[r2SCAN] BaLiAs (P-6m2, no. 187), at 0.5 GPa: V/N = 26.8 Å3/atom